Computed values

Calculations on the reaction O-H* + O-Sn(NMe2)3* → (O)2Sn(NMe2)2* + HNMe2 (later ligand exchange; following O-H* + Sn(NMe2)4 → O-Sn(NMe2)3* + HNMe2; the grafted Sn is bonded to one O of the surface) on Si(100)-(2×1), with one OH and one H on each dimer, and every OH on the same side of the row (1.18 nm² cell) with r2SCAN+rVV10 yield a TS bond length of the new H-N bond of 1.12 Å, a TS bond length of the new Sn-O bond of 3.09 Å, a saddle-point distance R(O···H) of the bond broken in the reaction of 1.41 Å and a saddle-point distance R(Sn···N) of the bond broken in the reaction of 2.14 Å.